We ran SCAN on a Si substitutional on Ga (Si_Ga) in Al2InGaO6 (R3, No. 146) (1 in 4) (remark: doubtful: it includes the strain energy of another functional's geometry) and found that its substitutional energy is 0.30 eV.